DFT results

Within r2SCAN, Pt on Al's site in wurtzite AlN [P63mc] (charge -3, Pt relaxed off the site) is found to have a closest Pt···N contact distance among N atoms adjacent to Pt or to its site before relaxation of 2.10 angstrom, a stretching constant k(Pt–N) for the nearest N among atoms neighboring Pt or its starting site of 10.3 eV/Å², a distance r(Pt–N) to the 2nd nearest of the N atoms adjacent to Pt or to its site before relaxation of 2.16 angstrom, a Pt–N bond-stretching force constant k (2nd closest N among the neighbours of Pt and of its original site) of 7.6 eV/Å², a closest Pt···Al contact distance among Al atoms adjacent to Pt or to its site before relaxation of 2.44 angstrom and a stretching constant k(Pt–Al) for the nearest Al among atoms neighboring Pt or its starting site of 5.4 eV/Å².

Substitutional Pt on the Ga site (Pt_Ga) in α-GaN (neutral, 3 unpaired electrons) was studied in PBEsol, where its d(Pt–N) for the 4 closest N atoms equals 2.09 angstrom and its Pt–N stretching force constant for the 4 nearest N neighbors equals 6.5 eV/Å².

Within HSE06, substitutional Pt on the Si site (Pt_Si) in beta-Si₃N₄ [P6₃/m] (charge -4, Pt relaxed off the site) is found to have a closest Pt···N contact distance among N atoms adjacent to Pt or to its site before relaxation of 2.03 angstrom, a stretching constant k(Pt–N) for the nearest N among atoms neighboring Pt or its starting site of 16.5 eV/Å², a distance r(Pt–N) to the 2nd nearest of the N atoms adjacent to Pt or to its site before relaxation of 2.05 angstrom, a Pt–N bond-stretching force constant k (2nd closest N among the neighbours of Pt and of its original site) of 12.3 eV/Å², a closest Pt···Si contact distance among Si atoms adjacent to Pt or to its site before relaxation of 2.26 angstrom and a stretching constant k(Pt–Si) for the nearest Si among atoms neighboring Pt or its starting site of 12.2 eV/Å².